## zinc-blende InAs [F-43m], Ge on As's site, charge -1
GGA-PBEsol results
d(Ge–In) for the 4 closest In atoms: 2.59 Å

## ZB indium phosphide, point defect Ge_P, charge state -1
r²SCAN results
d(Ge–In) for the 4 closest In atoms: 2.57 Å
harmonic germanium–indium stretch constant for the 4 closest indium atoms: 7.2 eV/Å²